Calculated properties

GGA-PBEsol gives a 2D form of CoSBr a work function of 5.75 eV.
MACE-MPA-0 (machine-learned potential) gives antiperovskite K$_3$AuO an energy of formation of -0.81 eV per atom.
GGA-PBEsol predicts that F substituting for N (next to 3 Nb and 3 Ta) in TaNb2N3 (space group P21/m) (16.7% F) has a density of states within about 0.4 eV of the Fermi level of 0.426 states/eV per atom.
In the lab, TiN (Fm-3m) shows a work function of 4.7 eV. GGA-PBEsol gives the (001) face of TiN (4.2 Å thick layer) a work function of 2.63 eV.
Experimentally, CrO2 (P42/mnm) has a formation enthalpy of -598 kJ/mol, or -2.066 eV/atom (298 K). vdW-DF-cx predicts that rutile CrO$_2$ (remark: doubtful: it includes the strain energy of another functional's geometry) has an energy of formation of -2.14 eV per atom.
Experimentally, SiO2 (phase not stated) has a mean surface energy of 0.3 J/m². GGA-PBE predicts that the (001) surface of α-cristobalite SiO2 (space group P41212) (8.8 Å film) (remark: doubtful: it includes the strain energy of another functional's geometry) has a surface energy of 1.91 J/m².
HSE predicts that Hf$_2$TiGeO$_8$ (space group P2, monoclinic) has a computed band gap of 4.72 eV.
vdW-DF2 gives Al substituting for Ge (site 2 of 2) in Zr3Ge3N8 (space group C2) (1 in 6) (remark: doubtful: it includes the strain energy of another functional's geometry) a substitution energy of -2.73 eV.